Computed values

| Crystal | Case | Functional | Remark | Initial-state component of the Hf 4f7/2 binding energy shift with respect to Hf coordinated by 4 Br atoms in gaseous HfBr4 [eV] |
|---|---|---|---|---|
| Si(100)-(2×1) slab with one OH at the same end of every dimer in a row and one H at the opposite end | Hf atom (bonded to 4 Br, and to O of the surface) of intact adsorbed HfBr4, coverage 0.85 × 10¹⁴ cm⁻² | r²SCAN ΔSCF on r²SCAN+rVV10 geometries | not checked against measurements; less sure for a transition metal in a compound | -0.66 |